[r2SCAN+rVV10] WSn2O7 in P-1, no. 2: calculated band gap = 3.04 eV